Calculated properties

| Compound | Symmetry | System | Theory | Remark | γ_surf [J/m^2] |
|---|---|---|---|---|---|
| Ru3Ir2NiAl2 | P4/mmm | (110) surface, 9.6 Å film | DFT-HSE06 | doubtful: it includes the strain energy of another functional's geometry | 2.82 |
| LiO (lithium peroxide) | No. 187 | (11-20)-oriented surface, thickness t = 7.8 Å | r2SCAN+D4 | - | 1.16 |